Simulation summary

Ta<sub>5</sub>Ru<sub>6</sub>Rh (space group Immm, no. 71)
functional: DFT (r2SCAN)
average interband ε₂ between 800 and 2500 nm: 33

Hf<sub>2</sub>NiAu<sub>3</sub> (space group P4mm, no. 99)
functional: DFT (r2SCAN)
DOS at the Fermi level (SOC included): 0.22 per eV per atom

YPtZn<sub>2</sub>Al (space group Imm2, no. 44)
functional: DFT (r2SCAN)
11 component of the elastic stiffness tensor in Voigt notation: 114 GPa
12 component of the elastic stiffness tensor in Voigt notation: 82.1 GPa
13 component of the elastic stiffness tensor in Voigt notation: 100 GPa
22 component of the elastic stiffness tensor in Voigt notation: 131 GPa
23 component of the elastic stiffness tensor in Voigt notation: 89.6 GPa
33 component of the elastic stiffness tensor in Voigt notation: 144 GPa

LiTa<sub>2</sub>H<sub>6</sub> (space group C2/m, no. 12)
functional: DFT (r2SCAN)
absorption cross section per particle volume (C<sub>abs</sub>/V) for a small sphere immersed in water, 400 to 700 nm: 19 μm²/μm³
absorption cross section per particle volume (C<sub>abs</sub>/V) for a small sphere immersed in water, 700 to 1350 nm: 7.1 μm²/μm³

Th<sub>2</sub>N<sub>2</sub>Te (space group I4/mmm, no. 139)
functional: r2SCAN shifted to the HSE06 gap + SOC
calculated blueshift of the absorption onset from the bandgap: 0.21 eV
direct optical absorption onset E<sub>onset</sub> at 10 μm⁻¹: 2.95 eV
direct absorption coefficient at 589 nm: 0.20 per μm
ideal solar cell efficiency for a 0.5 μm thick absorber with direct absorption only: 16.0 %

Mo2Sb2O11 (space group R-3m)
functional: r2SCAN+rVV10
electron DOS effective mass: 2.2 mₑ
effective density of states for electrons at T = 300 K: 8.1e+19 cm^-3
energy difference between the first and second conduction bands: 0.96 eV
hole effective mass m<sub>p</sub>*: 3.6 mₑ
effective hole mass for density of states calculations: 5.3 mₑ
effective valence band density of states (300 K): 3.1e+20 cm^-3

Sc<sub>4</sub>CSe<sub>2</sub>S (space group P2/m, no. 10)
functional: DFT (r2SCAN)
average Bader volume of Sc: 10.6 Å3
average Bader volume of C: 19.6 Å3
average Bader volume of Se: 27.9 Å3
average Bader volume of S: 24.1 Å3

CaMnAgP (space group P4/nmm, no. 129)
functional: DFT (r2SCAN)
maximum spin moment within an atomic sphere: 3.45 Bohr magnetons

tellurium dioxide (space group C2/c, no. 15)
functional: r2SCAN+rVV10
V<sub>zz</sub>(Te): -50.3 ×10²¹ V/m²
Te quadrupolar asymmetry parameter η<sub>Q</sub>: 0.40
V<sub>zz</sub>(O): 10.5 ×10²¹ V/m²
O quadrupolar asymmetry parameter η<sub>Q</sub>: 0.74
magnitude of C<sub>Q</sub>(O): 6.50 MHz
highest pure quadrupole resonance frequency of oxygen: 1.80 MHz

Na<sub>3</sub>SbO(PO<sub>4</sub>)<sub>2</sub> (space group P2<sub>1</sub>2<sub>1</sub>2<sub>1</sub>, no. 19)
functional: DFT (r2SCAN)
Sb 5s orbital occupancy per atom: 0.7
DOS-weighted average of E − E<sub>VBM</sub> over occupied Sb 5s states: -9.36 eV
Sb 5p orbital occupancy per atom: 1.1
DOS-weighted average of E − E<sub>VBM</sub> over occupied Sb 5p states: -6.07 eV
P 3p orbital occupancy per atom: 1.1
DOS-weighted average of E − E<sub>VBM</sub> over occupied P 3p states: -4.65 eV

β1-PdZn
functional: DFT (r2SCAN)
average partial charge on palladium by Bader partitioning: -0.47 e
average partial charge on zinc by Bader partitioning: 0.47 e

ordered LiMg<sub>0.5</sub>Zn<sub>0.5</sub>F<sub>3</sub> (space group R3, no. 146)
functional: DFT (r2SCAN)
calculated min. direct gap: 6.65 eV

Ag2TeBr6 (space group R-3)
functional: r2SCAN shifted to the HSE06 gap + SOC
calculated blueshift of the absorption onset from the bandgap: 0.12 eV
direct optical absorption onset E<sub>onset</sub> at 10 μm⁻¹: 2.73 eV
direct absorption coefficient at 589 nm: 0.00 per μm
ideal solar cell efficiency for a 0.5 μm thick absorber with direct absorption only: 8.6 %

Mg<sub>2</sub>Rh<sub>5</sub>AlB<sub>2</sub> (space group P4/mbm, no. 127)
functional: DFT (r2SCAN)
average partial charge on magnesium by Bader partitioning: 1.64 e
average partial charge on rhodium by Bader partitioning: -1.03 e
average partial charge on aluminum by Bader partitioning: 1.91 e
average partial charge on boron by Bader partitioning: -0.02 e

Ba<sub>3</sub>UZrS<sub>6</sub> (space group R-3c, no. 167)
functional: r2SCAN+rVV10
Ba 5p orbital occupancy per atom: 6.0
DOS-weighted average of E − E<sub>VBM</sub> over occupied Ba 5p states: -13.96 eV
U 6d orbital occupancy per atom: 2.3
U 5f orbital occupancy per atom: 3.1
DOS-weighted average of E − E<sub>VBM</sub> over occupied U 5f states: -0.60 eV
Zr 4d orbital occupancy per atom: 2.8

CuGa2O4 (space group I41/amd)
functional: r2SCAN+U
d<sub>NN</sub>(Cu–O): 1.97 angstrom
d<sub>NN</sub>(Ga–O): 1.98 angstrom

Mg<sub>2</sub>Ir<sub>2</sub>Al (space group P4/mbm, no. 127)
functional: DFT (r2SCAN)
cell volume per atom: 16.7 Å^3/atom

Ba<sub>2</sub>SnGe<sub>2</sub> (space group Cmmm, no. 65)
functional: DFT (r2SCAN)
interband part of Im ε(ω) at a photon energy of 0.5 eV: 24
interband part of Im ε(ω) at a photon energy of 0.75 eV: 30
interband part of Im ε(ω) at a photon energy of 1 eV: 19
interband part of Im ε(ω) at a photon energy of 1.25 eV: 19
interband part of Im ε(ω) at a photon energy of 1.5 eV: 15
interband part of Im ε(ω) at a photon energy of 2 eV: 12

ordered Mg<sub>0.2</sub>Cd<sub>0.8</sub>O (space group I4/mmm, no. 139)
functional: DFT (r2SCAN)
effective mass of electrons in the (001) plane: 0.19 mₑ
conduction-band effective mass along c: 0.20 mₑ

LaNiRhSi<sub>2</sub> (space group P4/nmm, no. 129)
functional: DFT (r2SCAN)
interband part of Im ε(ω) at a photon energy of 0.5 eV: 49
interband part of Im ε(ω) at a photon energy of 0.75 eV: 48
interband part of Im ε(ω) at a photon energy of 1 eV: 36
interband part of Im ε(ω) at a photon energy of 1.25 eV: 25
interband part of Im ε(ω) at a photon energy of 1.5 eV: 18
interband part of Im ε(ω) at a photon energy of 2 eV: 14

NH<sub>4</sub>H<sub>2</sub>PO<sub>3</sub> (space group P2<sub>1</sub>/c, no. 14)
functional: r2SCAN+rVV10 shifted to the HSE06 gap
direct optical absorption onset E<sub>onset</sub> at 1 μm⁻¹: 8.44 eV
calculated blueshift of the absorption onset from the bandgap: 0.08 eV
direct optical absorption onset E<sub>onset</sub> at 10 μm⁻¹: 8.73 eV
direct absorption coefficient at 589 nm: 0.00 per μm
ideal solar cell efficiency for a 0.5 μm thick absorber with direct absorption only: 0.0 %

In<sub>2</sub>CrVO<sub>6</sub> (space group R3, no. 146)
functional: r2SCAN+U shifted to the HSE06 gap
n(E ⊥ c) at 589 nm: 2.23
n<sub>c</sub>(589 nm): 2.18

ordered RbAgSe<sub>0.5</sub>S<sub>0.5</sub> (space group Amm2, no. 38)
functional: r2SCAN+rVV10
calculated band gap: 2.01 eV

Fe<sub>4</sub>Rh<sub>2</sub>Ir<sub>3</sub> (space group C2/m, no. 12)
functional: DFT (r2SCAN)
abs(m<sub>spin</sub>) on Fe (SOC): 3.14 Bohr magnetons